| Crystal | Space group | Method | Remark | Formation energy [eV/atom] | lab value |
|---|---|---|---|---|---|
| θ-Ni2Si | P63/mmc | rev-vdW-DF2 | - | -0.5 | Ni2Si (Pnma): formation enthalpy -140.7 kJ/mol, or -0.4861 eV/atom (298 K) |
| ordered SnS0.5Se0.5 | R-3m, #166 | DFT (PBEsol) | - | -0.5 | - |
| ScNbSi4 | F222, #22 | r2SCAN meta-GGA | doubtful: it includes the strain energy of another functional's geometry | -0.4 | - |
| Nb2CO | P-6m2 | DFT (PBEsol) | - | -1.3 | - |
| ordered PbGe0.5Si0.5 | R3m, #160 | r2SCAN meta-GGA | doubtful: it includes the strain energy of another functional's geometry | 0.4 | - |
| Cs2SnPbCl6 | P4/mmm, #123 | DFT (PBEsol) | - | -1.5 | - |
| SbBr4 | Cmmm, #65 | PBE+D3(BJ) | - | -0.7 | - |
| Re2SSe2Te | P3m1 | DFT (PBE) | doubtful: it includes the strain energy of another functional's geometry | 0.0 | - |
| Ta3Zr2C3Si2 | R3m, #160 | DFT (PBE) | doubtful: it includes the strain energy of another functional's geometry | -0.6 | - |
| ordered In0.75Ga0.25P | I-43m, #217 | DFT (PBEsol) | - | 0.1 | - |
| In2Ga3AlSb6 | P3m1, #156 | SevenNet-0+D3(BJ) (machine-learned potential) | - | -0.1 | - |
| Sr3CaV2O9 | P-62c, #190 | PBE+U | - | -3.0 | - |
| W2CSi | R-3m, #166 | PET-OMat-S (machine-learned potential) | - | 0.1 | - |
| Cr3AlN | Pm-3m | MACE-MPA-0 (machine-learned potential) | - | -0.3 | - |
| Sr2LaNbO6 | P4/mmm, #123 | r2SCAN+rVV10 | doubtful: it includes the strain energy of another functional's geometry | -3.0 | - |
| Ba2Zr2Hf3O12 | R-3, #148 | DFT (PBEsol) | - | -3.4 | - |